DFT results

Formula  Symmetry  Method  Result
K2ThI2Br4  I4/mmm  r2SCAN + SOC  valence-band spin splitting 0.00 meV; spin-splitting parameter α of the valence band 0.00 eV Å; conduction-band spin splitting 0.00 meV; spin-splitting parameter α of the conduction band 0.00 eV Å
C7H9NO3  #19  r2SCAN + SOC  valence-band spin splitting 0.00 meV; conduction-band spin splitting 0.00 meV
C7H3Cl2NO  #2  r2SCAN + SOC  valence-band spin splitting 0.00 meV; spin-splitting parameter α of the valence band 0.00 eV Å; conduction-band spin splitting 0.00 meV; spin-splitting parameter α of the conduction band 0.00 eV Å
CsZnGaAs2  C2/m  r2SCAN + SOC  valence-band spin splitting 0.00 meV; spin-splitting parameter α of the valence band 0.00 eV Å; conduction-band spin splitting 0.00 meV; spin-splitting parameter α of the conduction band 0.00 eV Å
C14H10Cl4  #4  r2SCAN + SOC  valence-band spin splitting 0.00 meV; conduction-band spin splitting 0.00 meV
La2Si3O9  P63/m  r2SCAN + SOC  valence-band spin splitting 0.00 meV; spin-splitting parameter α of the valence band 0.00 eV Å; conduction-band spin splitting 0.00 meV; spin-splitting parameter α of the conduction band 0.00 eV Å
K2NaOI  P4/mmm  r2SCAN + SOC  valence-band spin splitting 0.00 meV; spin-splitting parameter α of the valence band 0.00 eV Å; conduction-band spin splitting 0.00 meV; spin-splitting parameter α of the conduction band 0.00 eV Å
GaNaS2  #122  r2SCAN + SOC  valence-band spin splitting 0.00 meV; conduction-band spin splitting 0.00 meV
Br6CsK2La  #146  r2SCAN + SOC  valence-band spin splitting 45 meV; spin-splitting parameter α of the valence band 0.23 eV Å; conduction-band spin splitting 4 meV
F8IK2Rb  #119  r2SCAN + SOC  valence-band spin splitting 3 meV; spin-orbit split-off energy of the conduction band 0.98 eV; conduction-band spin splitting 0.00 meV
F8Fr3Nb  #121  r2SCAN + SOC  valence-band spin splitting 0.00 meV; conduction-band spin splitting 0.00 meV
MgSi2B12  Pnma  r2SCAN + SOC  valence-band spin splitting 0.00 meV; spin-splitting parameter α of the valence band 0.00 eV Å; conduction-band spin splitting 0.00 meV; spin-splitting parameter α of the conduction band 0.00 eV Å